At the MACE-MPA-0 (machine-learned potential) level, Fe3Ag2Co3Ga2 in P4mm shows an atomic volume of 13.6 Å³ per atom. According to PBE+D3, beta-GaS in P63/mmc (-2.25% biaxial strain in the (0001) plane, other dimensions held) has a strain energy of 10.81 meV per atom and a ⟨σ∥⟩ (tension positive) of -3.399 GPa. At the GGA-PBE level, TaTiN2 in Cm (Imm2 order with 62% unlike pairs) shows a density of states within about 0.4 eV of the Fermi energy of 0.580 states/eV per atom. At the GGA-PBE level, ZrNb₃Si₄ in Pmm2, No. 25 shows a density of states within about 0.2 eV of the Fermi energy of 0.490 states/eV per atom.